{"compound": "Fe3GeH", "space_group": "Pm-3m", "method": "DFT-r2SCAN", "largest site-resolved magnetic moment [Bohr magnetons]": 2.47, "μ_0M_s [T]": 1.79, "magnitude of the spin polarisation P at the Fermi energy [%]": 41, "energy of the lowest non-ferromagnetic order relative to the ferromagnetic state [meV per magnetic atom]": 31}
{"compound": "strontium scandium oxide (SrScO)", "space_group": "Cmcm", "method": "DFT-r2SCAN", "largest site-resolved magnetic moment [Bohr magnetons]": 0.08, "μ_0M_s [T]": 0.00, "magnitude of the spin polarisation P at the Fermi energy [%]": 0.00}
{"compound": "indium ruthenium oxide (InRuO₃)", "space_group": "P1̄", "method": "DFT-r2SCAN", "remark": "the magnetic order is undecided", "largest site-resolved magnetic moment [Bohr magnetons]": 0.69, "μ_0M_s [T]": 0.20, "magnitude of the spin polarisation P at the Fermi energy [%]": 100, "energy of the lowest non-ferromagnetic order relative to the ferromagnetic state [meV per magnetic atom]": 3}
{"compound": "rubidium tin iridium oxide (Rb₂SnIrO₆)", "space_group": "Fm3̄m", "method": "DFT-HSE06", "largest site-resolved magnetic moment [Bohr magnetons]": 1.17, "μ_0M_s [T]": 0.00, "energy of the lowest non-ferromagnetic order relative to the ferromagnetic state [meV per magnetic atom]": -40}
{"compound": "Ho3Mn9Co2B4", "space_group": "P6/mmm", "method": "DFT-r2SCAN", "remark": "4f moments left out", "largest site-resolved magnetic moment [Bohr magnetons]": 2.88, "μ_0M_s [T]": 1.28, "magnitude of the spin polarisation P at the Fermi energy [%]": 48, "energy of the lowest non-ferromagnetic order relative to the ferromagnetic state [meV per magnetic atom]": 48}
{"compound": "MgMn2ZnSn2", "space_group": "P4mm", "method": "DFT-r2SCAN", "largest site-resolved magnetic moment [Bohr magnetons]": 3.89, "μ_0M_s [T]": 0.73, "magnitude of the spin polarisation P at the Fermi energy [%]": 44, "energy of the lowest non-ferromagnetic order relative to the ferromagnetic state [meV per magnetic atom]": 5}
{"compound": "NiPdCu intermetallic", "space_group": "I4mm", "method": "DFT-r2SCAN", "remark": "the magnetic order is undecided", "largest site-resolved magnetic moment [Bohr magnetons]": 0.80, "μ_0M_s [T]": 0.29, "energy of the lowest non-ferromagnetic order relative to the ferromagnetic state [meV per magnetic atom]": 3}
{"compound": "chromium molybdenum fluoride (CrMoF₇)", "space_group": "P1̄", "method": "r²SCAN+U+rVV10", "remark": "the magnetic order is undecided", "largest site-resolved magnetic moment [Bohr magnetons]": 2.40, "μ_0M_s [T]": 0.00, "energy of the lowest non-ferromagnetic order relative to the ferromagnetic state [meV per magnetic atom]": -4}
{"compound": "CuZnV2O6", "space_group": "P-1", "method": "r²SCAN+U", "remark": "the magnetic order is undecided", "largest site-resolved magnetic moment [Bohr magnetons]": 0.82, "μ_0M_s [T]": 0.00, "energy of the lowest non-ferromagnetic order relative to the ferromagnetic state [meV per magnetic atom]": -1}
{"compound": "vanadium tungsten silicide (VWSi₂)", "space_group": "Pmma", "method": "DFT-r2SCAN", "remark": "the magnetic order is undecided", "largest site-resolved magnetic moment [Bohr magnetons]": 0.91, "μ_0M_s [T]": 0.08, "magnitude of the spin polarisation P at the Fermi energy [%]": 5, "energy of the lowest non-ferromagnetic order relative to the ferromagnetic state [meV per magnetic atom]": 0.0}
{"compound": "barium silicide (Ba₆Si)", "space_group": "Pbcm", "method": "DFT-r2SCAN", "largest site-resolved magnetic moment [Bohr magnetons]": 0.06, "μ_0M_s [T]": 0.02, "magnitude of the spin polarisation P at the Fermi energy [%]": 66, "energy of the lowest non-ferromagnetic order relative to the ferromagnetic state [meV per magnetic atom]": 30}
{"compound": "CuRuO3", "space_group": "P1", "method": "DFT-r2SCAN", "largest site-resolved magnetic moment [Bohr magnetons]": 0.95, "μ_0M_s [T]": 0.00, "magnitude of the spin polarisation P at the Fermi energy [%]": 3}